First-principles data

With r²SCAN, we obtain for the Ga_Cd defect in rhombohedral CdZn3Se3Te [R3m, rhombohedral] (1 in 4) a ΔE_sub of 1.29 eV.
Calculations on the (10-10) hexagonal Sr6ZnBi2 surface [P-62m, hexagonal] (22.9 Å film) with LDA (remark: doubtful) yield a D(E) averaged from about 0.2 eV below to about 0.2 eV above E_F of 0.517 states/eV per atom.
With SevenNet-0 (machine-learned potential), we obtain for the (110) cubic CrMnIrSi surface [F-43m, cubic] (8.2 Å film) a surface formation energy of 1.47 J/m^2.
With HSE06+D3, we obtain for trigonal H2P2ZrO6 [P-3, trigonal] a m_e* of 1.02 m_0.
With r²SCAN, we obtain for the V_Mn^{0} defect (next to 2 Mn and 6 Sb) in hexagonal Mn4SnSb3 [P-6m2, hexagonal] (32-atom cell, from the pure elements) (remark: doubtful) an E_form of 0.97 eV.
With r²SCAN, we obtain for Pt2SnSb3 [Pm] a D(E) averaged from about 0.4 eV below to about 0.4 eV above E_F of 0.250 states/eV per atom.
Calculations on orthorhombic CaGaAlS4 [Cmcm, orthorhombic] with rev-vdW-DF2 yield a calculated widest band gap in the vicinity of the Fermi level of 1.442 eV and a calculated electronic gap between occupied and empty levels of 1.442 eV.
Calculations on trigonal K3Cl2I [P-3m1, trigonal] with MACE-MPA-0+D3(BJ) (machine-learned potential) yield a formation energy of -2.04 eV/atom.
With GGA-PBEsol, we obtain for monoclinic K2Li3Br5 [C2/m, monoclinic] a length of lattice vector a of 14.30 Å, a lattice constant b of 4.181 Å and a unit-cell parameter c of 10.02 Å.
Calculations on the V_Ir^{0} defect (next to 12 Ir) in cubic Ir7Rh [Fm-3m, cubic] (32-atom cell, Rh-rich) with mBEEF (remark: doubtful: it includes the strain energy of another functional's geometry) yield an E_form of 2.29 eV.
Calculations on Te substituting for Se in Zr5Pb3Se [P63/mcm] (1 in 4) with GGA-PBEsol yield a D(E) averaged from about 0.4 eV below to about 0.4 eV above E_F of 0.515 states/eV per atom.
Calculations on monoclinic Ni6AlTe2 [Cm, monoclinic] with r²SCAN yield a length of lattice vector a of 5.234 Å, a lattice constant b of 5.234 Å and a unit-cell parameter c of 9.769 Å.
With GGA-PBEsol, we obtain for a neutral O vacancy (next to 1 Co and 1 Ge) in Ba2CoGe2O7 [P-421m] (24-atom cell, from the pure elements) an E_form of 3.58 eV.
With r²SCAN, we obtain for the Te_Sc^{0} defect (site 1 of 3) in monoclinic Sc5AsTe5 [C2/m, monoclinic] (33-atom cell) an average displacement of first-nearest-neighbor atoms away from the defect site of 0.253 Å and a displacement d_max of the most displaced host atom of 1.003 Å.
With HSE06, we obtain for the (010) monoclinic Cu2InSe2S surface [Cc, monoclinic] (17.6 Å film) a calculated E_gap of 0.00 eV.
With r²SCAN, we obtain for the Rh_Ta defect in α-tantalum hemicarbide (1 in 18) a D(E) averaged from about 0.4 eV below to about 0.4 eV above E_F of 0.309 states/eV per atom.